| Crystal | Space group | System | Theory | Remark | Result |
|---|---|---|---|---|---|
| monoclinic Cd5 Hg1 S3 Se2 Te1 | Cm | -1.6% (001) biaxial strain | SevenNet-0 (machine-learned potential) | - | strain energy 2.446 meV atom⁻¹; average in-plane stress (tensile positive) -0.853 GPa |
| rhombohedral LaFeO3 | R-3c | -2% axial strain in the [11-20] direction | SevenNet-0 (machine-learned potential) | doubtful | strain energy 1.508 meV atom⁻¹; stress along the uniaxial loading direction (positive for tension) -3.584 GPa |
| rhombohedral Cs1 La1 S1 Te1 | R3m | under biaxial strain of -3.6% in the (0001) plane, other dimensions fixed | CHGNet 0.3.0 (machine-learned potential) | - | strain energy 15.96 meV atom⁻¹; average in-plane stress (tensile positive) -2.206 GPa |
| monoclinic Ag4 S6 Si1 Sn1 | Cm | shear strain of +3% between the [100] and [010] directions | r²SCAN | - | strain energy 0.897 meV atom⁻¹; shear stress τ 0.423 GPa |
| trigonal C1 Ge3 Si2 | P3m1 | -3% axial strain in the [0001] direction | PET-OMAD-S (machine-learned potential) | - | strain energy 10.32 meV atom⁻¹; stress along the uniaxial loading direction (positive for tension) -6.279 GPa |
| orthorhombic As1 B8 P6 Sb1 | Amm2 | -3.6% axial strain in the [001] direction | PET-OMAD-S (machine-learned potential) | - | strain energy 11.36 meV atom⁻¹; stress along the uniaxial loading direction (positive for tension) -7.896 GPa |
| PtCuF4 | Immm | +3% uniaxial strain along [100] | PET-OMat-S (machine-learned potential) | - | strain energy 1.611 meV atom⁻¹; stress along the uniaxial loading direction (positive for tension) 1.223 GPa |
| tetragonal Nb1 Sn1 | I4/mmm | uniaxial strain ∥ [001]: +1.6%, transverse dimensions constant | SevenNet-0 (machine-learned potential) | - | strain energy 3.025 meV atom⁻¹; stress along the uniaxial loading direction (positive for tension) 2.517 GPa |
| tetragonal Cl4 H1 Li5 | I4/mmm | -1% axial strain in the [110] direction | AM05 | - | strain energy 0.276 meV atom⁻¹; stress along the uniaxial loading direction (positive for tension) -0.577 GPa |
| Ti4CoNiAl5 | Pm | -2% biaxial strain in the (010) plane | CHGNet 0.3.0 (machine-learned potential) | - | strain energy 4.594 meV atom⁻¹; average in-plane stress (tensile positive) -2.221 GPa |
| monoclinic Al1 In5 P4 Sb2 | Cm | -1% axial strain in the [010] direction | PBEsol | - | strain energy 0.693 meV atom⁻¹; stress along the uniaxial loading direction (positive for tension) -0.802 GPa |
| hexagonal Sc1 V2 | P6/mmm | +2% (0001) biaxial strain | HSE06 | doubtful | strain energy 11.47 meV atom⁻¹ |
| SnGe5 | P21/m | +1.5% biaxial strain in the (001) plane | MACE-MPA-0 (machine-learned potential) | - | strain energy 4.261 meV atom⁻¹; average in-plane stress (tensile positive) 1.755 GPa |
| VTiSi4 | F222 | -1.5% biaxial strain in the (001) plane | MACE-MPA-0 (machine-learned potential) | - | strain energy 6.373 meV atom⁻¹; average in-plane stress (tensile positive) -5.394 GPa |
| monoclinic Ga1 Nb1 O4 | C2/m | +0.75% axial strain in the [100] direction | r²SCAN | - | strain energy 0.462 meV atom⁻¹; stress along the uniaxial loading direction (positive for tension) 1.404 GPa |
| monoclinic Ba2 O10 P2 U1 | C2/m | +0.75% (100) biaxial strain | PET-MAD-S 1.6 (machine-learned potential) | - | strain energy 0.475 meV atom⁻¹; average in-plane stress (tensile positive) 0.641 GPa |
| AuAg8 | I4/mmm | +1.5% biaxial strain in the (001) plane, other dimensions held | GFN1-xTB (tight binding) | - | strain energy 5.823 meV atom⁻¹; average in-plane stress (tensile positive) 3.086 GPa |
| In2Al2BP5 | Cm | +2.4% biaxial strain in the (010) plane, other dimensions held | PBEsol | - | strain energy 14.69 meV atom⁻¹; average in-plane stress (tensile positive) 4.722 GPa |
| orthorhombic Ba2 Bi2 Mg1 | Cmc21 | -2.4% axial strain in the [010] direction | PET-OMat-S (machine-learned potential) | - | strain energy 2.241 meV atom⁻¹; stress along the uniaxial loading direction (positive for tension) -0.724 GPa |
| MgPd5Al4 | P4/mmm | -3% biaxial strain in the (100) plane | r²SCAN | doubtful | strain energy 12.20 meV atom⁻¹ |
| tetragonal Fe3 Mn1 Ni12 | P4/mmm | uniaxial strain ∥ [110]: +1%, transverse dimensions constant | MEAM (force field) | - | strain energy 1.054 meV atom⁻¹; stress along the uniaxial loading direction (positive for tension) 2.957 GPa |
| trigonal Mo3 Nb4 V2 | P-3m1 | -2% (0001) biaxial strain | PBEsol | doubtful | strain energy 7.837 meV atom⁻¹ |
| rhombohedral Ge1 In2 O6 Zn1 | R3 | -2.4% axial strain in the [0001] direction | MACE-MPA-0+D3(BJ) (machine-learned potential) | - | strain energy 3.469 meV atom⁻¹; stress along the uniaxial loading direction (positive for tension) -4.047 GPa |
| CdI2-type NiO2 | - | uniaxial strain ∥ [1-100]: +1.6%, transverse dimensions constant | r²SCAN+rVV10 | - | strain energy 2.670 meV atom⁻¹; stress along the uniaxial loading direction (positive for tension) 6.252 GPa |
| orthorhombic Ga3 In1 P1 Sb3 | Amm2 | under biaxial strain of +3% in the (100) plane, other dimensions fixed | r²SCAN | - | strain energy 19.64 meV atom⁻¹; average in-plane stress (tensile positive) 3.525 GPa |
| rock-salt ZnO | Fm-3m | +1.5% uniaxial strain along [001] | rigid-ion Morse (force field) | - | strain energy 1.502 meV atom⁻¹; stress along the uniaxial loading direction (positive for tension) 3.418 GPa |
| tetragonal Li1 Rb1 Se1 | P4/nmm | uniaxial strain ∥ [100]: +2.4%, transverse dimensions constant | rev-vdW-DF2 | - | strain energy 2.098 meV atom⁻¹; stress along the uniaxial loading direction (positive for tension) 1.013 GPa |
| rhombohedral Al2 Ga3 In2 P7 | R3m | +0.75% axial strain in the [1-100] direction | MACE-MPA-0 (machine-learned potential) | - | strain energy 0.406 meV atom⁻¹; stress along the uniaxial loading direction (positive for tension) 0.773 GPa |
| monoclinic Nb2 O6 Sn1 | C2/c | +1.5% (001) biaxial strain | PBEsol | - | strain energy 3.502 meV atom⁻¹; average in-plane stress (tensile positive) 3.082 GPa |
| rhombohedral Sb2 Te3 | R-3c | -2% axial strain in the [1-100] direction | PBEsol | - | strain energy -1.874 meV atom⁻¹; stress along the uniaxial loading direction (positive for tension) 0.233 GPa |
| rhombohedral Fe1 Nb2 V3 | R-3m | -0.8% (0001) biaxial strain | SevenNet-0 (machine-learned potential) | - | strain energy 1.211 meV atom⁻¹; average in-plane stress (tensile positive) -1.643 GPa |
| rhombohedral Bi2 O6 Sn1 Zr1 | R3 | shear strain of +3% between the [0001] and [1-100] directions | PBEsol | - | strain energy 0.983 meV atom⁻¹; shear stress τ 0.695 GPa |